With r2SCAN on r2SCAN+rVV10 geometries, we obtain for a C atom (bonded to 2 H, O and C) of intact adsorbed EtOH on hydroxylated wurtzite ZnO(0001), with 5.6 bridging OH per nm² (coverage 0.92 per nm²) (remark: the slab has an unscreened polarization field; at best metastable, as a reacted form is lower; a bond of the surface opens) an atoms-in-molecules (AIM) charge on C in the ground state of 0.49 e, a final-state Bader charge of C, including the core-hole charge of -0.57 e and a change in adsorbate Bader electron population from the ground state to the core-hole state (overestimates electron transfer) of 0.16.
Calculations on the reaction SiH3CH3(g) → SiH2CH3* + H* (dissociative adsorption) at the two atoms of one dimer (bare Ge and bare Ge) on Ge(001)-(2×1):Cl surface, apart from the reacting sites (2.56 nm² cell) with r2SCAN+rVV10 (remark: this method missed its lab check on barriers) yield an activation barrier relative to the adsorbed state of 0.77 eV, an apparent activation energy (TS relative to the separated reactants) of -0.18 eV and an E$_a$,rev of 1.67 eV.
With DD-RSH-CAM, we obtain for the point defect $\mathrm{Fe_{Mg}}$ in MgAl$_2$O$_4$ spinel a nearest-neighbor Fe-O distance (charge state +4) of 1.89 Å, a Fe off-site displacement, q = +4 of 0.02 Å, a nearest-neighbor Fe-O distance (charge state +2) of 1.85 Å, a Fe off-site displacement, q = +2 of 0.19 Å, a nearest-neighbor Fe-O distance (charge state +1) of 1.88 Å and a Fe off-site displacement, q = +1 of 0.00 Å.
Calculations on a tetragonal PbTiO$_3$(001) thin film (space group P4mm) with platinum (001) top and bottom electrodes shorted together (17 cation planes thick, ending in PbO, fcc Pt strained to fit the film, abrupt single-domain model) with LDA on r2SCAN+rVV10 geometries (remark: the same calculation in r2SCAN+rVV10 missed its lab check; includes any change in the interface's bonding) yield a change in electron barrier height on polarisation reversal (pointing away from the electrode minus towards it) of 0.39 eV.
With scalar-relativistic r2SCAN, we obtain for the ruthenium–rhenium neutral-atom pair in isolation (lowest electronic state found) a ΔE from the lowest to the next-lowest electronic configuration found at R = 1.4 Å of 0.79 eV, a ΔE from the lowest to the next-lowest electronic configuration found at R = 1.5 Å of 0.79 eV, a ΔE from the lowest to the next-lowest electronic configuration found at R = 1.6 Å of 0.68 eV, a ΔE from the lowest to the next-lowest electronic configuration found at R = 1.8 Å of 0.49 eV and a ΔE from the lowest to the next-lowest electronic configuration found at R = 2 Å of 0.19 eV.
Calculations on adsorbed F atom (F_ad) on free-standing monolayer 1T-PtS$_2$ with HSE (remark: not checked against measurements) yield a binding energy of the free neutral atom to the sheet (positive if bound) of 1.50 eV.
With PBEsol + Boltzmann transport with a constant mean free path, we obtain for B82-Zr$_2$Al (r2SCAN structure) (remark: the same calculation in r2SCAN missed its lab check) a Hall carrier concentration n$_H$ at 295 K (from the magnitude of the mean R$_H$) of 7.18 ×10²² cm⁻³ and a ratio of Hall mobility to mean free path (in nm) at 295 K of 0.701 cm²/Vs.
Calculations on a top Zn atom (originally bonded to 5 F) carrying 1 C2H5 (the surface has 1 F fewer) on (110) facet of ZnF$_2$ (1.65 nm² cell) with r2SCAN+rVV10 (remark: a state may be metastable) yield a net Bader charge on the Zn atom of 1.21 e, a total Bader charge on the ligands of -0.34 e, an outward relaxation of the Zn atom of 0.36 Å, a length of the shortest bond between Zn and a surface atom of 2.10 Å and a CN of Zn to the surface (remaining bonds, excluding ligands) of 5.
Calculations on an O atom (bonded to 2 In and 1 Ga at 1.86 to 2.19 Å) in In-Ga-O in the amorphous phase (In:Ga at. ratio 1:2) (defect-free, quenched sample 1) with r2SCAN with semicore states (remark: such values missed their lab check; a learned potential made the glass) yield a ¹⁷O quadrupolar coupling constant C_Q of 4.17 MHz.
Calculations on the point defect $\mathrm{Ru_{i}}$ in monoclinic HfO$_2$ (net spin 1 μB at charge -1 and 0 μB at charge -2) with HISS + one-dimensional multiphonon theory with HSE06 coupling (remark: one charge is never the lowest (negative U); such values missed their lab check badly, and real capture can be far faster) yield a direct multiphonon electron capture cross-section at 300 K, charge state -1 of 4.4e-18 cm².
Calculations on the first transition state in the aqueous cleavage of the Si-O bond of Si(CH3)(OH)2-OSiH3 (a cluster model of a low-k organosilicate) by HF (3 further explicit waters, etchant at 1 mol/L, associative path; at this point: Si-F forms and H transfer) with B3LYP-D4/C-PCM yield a r(Si–O_leaving) of 1.698 Å, an imaginary frequency (absolute value) of 166 1/cm, an internuclear distance of the nascent Si–F bond of 2.156 Å and an angle between the forming bond and the leaving-group bond of 173 deg.
Calculations on an N atom (in C11H22HfN3; bonded to 2 C and Hf, and to Ru of the surface) of reacted HfCp(NMe2)3 (split into C11H22HfN3 (on Al and Ru) and H (on Ru)) on bare RuAl (110) substrate (coverage 1.00 per nm²) with RPBE ΔSCF on r2SCAN+rVV10 geometries (remark: not checked against measurements; other products may be lower) yield a chemical shift ΔE$_b$ of the N 1s core level, vacuum-referenced by adding the adsorbate-free surface's work function, relative to N bound to 2 C and Hf in an isolated HfCp(NMe2)3 molecule of 0.22 eV.
Calculations on the band of the rock of GeH2 bonded to two Si (one mode per cell) at the reacting site before the step H* + H* → H2(g) (with one atom from each of two neighbouring top atoms that aren't dimerised (GeH-H and GeH-H); each site atom also has an outer H) on H-covered Si(001)-2×1 (2.4 nm² cell) with r2SCAN+rVV10 (remark: not checked against measurements; this method's intensities are noisy on Si and Ge, and weak ones by twofold or more; less sure, as it couples to atoms that were held) yield an out-of-plane IR intensity per cell of 0.1 km/mol.
With DFT-LDA, we obtain for GaN in the flat-layer P6_3/mmc-type hexagonal structure (planarity imposed), 4.17% of cation sites occupied by Nd (stress-free, one quasi-random Ga46Nd2N48 cell) (remark: not checked against measurements) an energy difference from the wurtzite phase, E − E$_{wurtzite}$ of 456.8 meV per formula unit.
With RPBE, we obtain for the B20 CoSi(001) / 2.6 O atoms per nm² / B20 CoSi(001) junction (listed from the bottom up, close-packed rows parallel) (remark: the same calculation in r2SCAN missed its lab check; an idealized interface; the parted faces rebuild) a work of separation along the weakest cleavage plane of 2.43 J/m^2.
With r2SCAN+rVV10//rev-vdW-DF2, we obtain for the reaction Ti(N(CH3)2)4(g) + 2 SiH3CH3(g) → TiSi2(s) + 4 CH3NCH2(g) + 4 H2(g) + 2 CH4(g) (remark: this method missed its lab check, putting depositions too far uphill) an electronic energy of reaction of 4.73 eV, a reaction free energy at 200 °C with each gas at 1 bar of -0.17 eV, a reaction free energy at 300 °C with each gas at 1 bar of -1.05 eV and a reaction free energy at 400 °C with each gas at 1 bar of -1.94 eV.
With r2SCAN+rVV10//rev-vdW-DF2, we obtain for the dissociation step *H$_2$ → 2 *H on the (100) facet of TiN terminated by both N and Ti (remark: the same calculation in rev-vdW-DF2 missed its lab check) a forward barrier E$_a$,fwd, referenced to the adsorbed reactant of 0.85 eV and an E$_a$,app (from the gas-phase reactant) of 0.68 eV.
With ωB97M-V//ωB97X-D3(BJ), we obtain for the THF-loss channel leading to AlH$_3$⁻ in gas-phase DEA to AlH$_3$·THF (thf: tetrahydrofuran) (remark: not checked against measurements) a thermochemical threshold at 0 K of 0.80 eV.
With rev-vdW-DF2, we obtain for single Pb atom on freestanding 1H-NbS$_2$ monolayer with one S vacancy in the top S layer (remark: not checked against measurements) a penetration barrier from above, relative to the landing site of 5.18 eV and an activation energy for passing through the sheet from below, starting from the landing site of 5.18 eV.
Calculations on YPd in Cmcm, No. 63 (r2SCAN structure, axes a < c < b) with HSE yield a mean Fermi velocity v$_F$ of 6.62 ×10⁵ m/s.
With r2SCAN+rVV10, we obtain for the polar Pca2₁ phase of ZrO$_2$ with 3.12 cat.% Ba and compensating vacancies on 1.56% of O sites (clamped to the polar phase's (111) plane at +1% biaxial strain, in its own lowest orientation, one quasi-random Zr31BaO63 cell) an effective coordination number of Ba of 7.0, an average length of bonds to Ba of 2.607 Å, an effective coordination number of Zr of 6.6, an average length of bonds to Zr of 2.148 Å, an effective coordination number of O of 3.3 and an average length of bonds to O of 2.148 Å.
Calculations on an In atom (bonded to 6 O; 2.92 Å from the defect) at an O vacancy holding two H (charge 0; as two H on metals; the missing O was bonded to 2 In and 1 Ga; nearest metals Ga at 1.8 Å, In at 2.3 Å, Zn at 2.8 Å, In at 2.9 Å and Zn at 3.5 Å) in InGaZnO$_4$ quenched into the amorphous state at 270 K ps⁻¹ with LAK on r2SCAN geometries (remark: such values missed their lab check, which had only other elements; a learned potential made the glass; includes a lasting rearrangement of the glass) yield a ¹¹⁵In C_Q of -149 MHz.
Calculations on a W atom (bonded to 5 Se at 2.47 to 2.55 Å; 2.6 Å from the defect's centre; 3.0 Å into the monolayer WSe2 from the interface) at a Se vacancy (charge -2; 1.6 Å into the monolayer WSe2 from the interface) in a stack of amorphous HfO2 on monolayer WSe2 with r2SCAN ΔSCF on HSE06+D3(BJ) geometries (remark: atoms' shifts narrowly missed their lab check; one small model of the interface) yield a W 4f binding energy shift with respect to the same atom without the defect of -1.32 eV.
With LDA on r2SCAN+rVV10 geometries, we obtain for Mg_Al–V_N pair at the 180° (10$\bar{1}$0) DW in wurtzite-phase AlN (the zigzag inversion boundary IDB*, charge +2, defect at (0.333, 0.667, 0) and (-0.333, 0.333, 0) of the non-polar parent's cell, one defect per 93 Å² of wall) (remark: not checked against measurements; uncorrected for its images' field, which can attract the wall) a defect–domain-wall binding energy (positive = attractive) of 0.584 eV and a magnitude of ΔE between the domains on either side of the wall of 0.000 eV.
With r²SCAN, we obtain for Ce-doped m-Hf$_{0.25}$Zr$_{0.75}$O$_2$ (P21/c), 3.12 cat% Ce (stress-free, one quasi-random Zr24Hf7CeO64 cell) a shortest edge length of the pseudo-cubic unit cell of 5.159 Å, a b$_{pc}$ (a$_{pc}$ ≤ b$_{pc}$ ≤ c$_{pc}$) of 5.225 Å and a longest pseudocubic axis of 5.334 Å.
Calculations on an extra Mg atom in amorphous SiOₓ with x = 1.5 (charge +1, Fermi level at mid-gap, mean over cells' lowest sites) with HSE06 on r2SCAN geometries (remark: not checked against measurements; the glass is a bond-switching model; the glass settled further in some cells) yield a formation energy with μ_Mg set to the energy of an isolated Mg atom of -0.12 eV.
Calculations on an O atom (bonded to 2 Ga and 1 Zn; 3.08 Å from the defect) at an O vacancy holding one H (charge -1; as H on metal; the missing O was bonded to 3 Ga; nearest metals Ga at 1.4 Å, In at 2.1 Å, Zn at 2.4 Å, Ga at 3.3 Å and Ga at 3.4 Å) in amorphous indium gallium zinc oxide with an atomic ratio of In:Ga:Zn = 1:3:2 with LAK on r2SCAN geometries (remark: such values missed their lab check; a learned potential made the glass; metals trap two of the electrons, and in HSE06 such forms are almost never as stable as charge +1) yield a ¹⁷O quadrupolar coupling constant C_Q of 5.82 MHz.
Calculations on *CH$_3$ → *CH$_2$ + *H over Ru(0001) with rev-vdW-DF2 (remark: not checked against measurements) yield a reaction energy with each species adsorbed separately of -0.19 eV.
Calculations on gaseous RuMeCl2⁺ (triplet, cation of: dichloro(methyl)ruthenium) with ωB97M-V//ωB97X-D3(BJ) (remark: a ground state's spin is unsure) yield an E$_{el}$(quintet) − E$_{el}$(triplet) of 0.07 eV.
Calculations on an O atom (bonded to C) of intact adsorbed tricarbonyl(2,3-dimethylbutadiene)ruthenium on 0.5 ML O(3-fold hollow)/Mo(110)-(2×1) (coverage 0.89 per nm²) with RPBE ΔSCF on r2SCAN+rVV10 geometries (remark: its lab check passed, but had no case like this; at best metastable, as a reacted form is lower) yield an O 1s BE (vs. E$_F$, one-point calibration to experiment) of 532.73 eV.
Calculations on the splitting of a free ZrF$_3$(OH) molecule into neutral ZrF$_2$(OH) and F fragments with r2SCAN-D4//ωB97X-D3(BJ) (remark: not checked against measurements) yield a BDE(0 K) of 6.70 eV.
With ωB97M-V/C-PCM//B3LYP-D4, we obtain for hydrolytic cleavage of the scandium–oxygen bond of the Sc$_2$O$_3$ model compound ScF$_2$(H$_2$O)-OSc(OH)$_2$(H$_2$O) by H$_3$O⁺ in aqueous acid (3 further explicit waters, etchant at 1 mol/L, hydrolysis) (remark: this method missed its lab check; the change with temperature is unreliable; the metal has fewer neighbors than in many solids, so may react far more easily than its film; the metal may hold too few waters; ωB97M-V's barriers on metals are below measured ones; forms with a further bridge, which can be much lower, were left out) a log10(k$_{Eyring}$/s⁻¹) per bond at 80 °C with 1 mol/L etchant of 2.4 and a log10(k$_{Eyring}$/s⁻¹) per bond at 160 °C with 1 mol/L etchant of 4.0.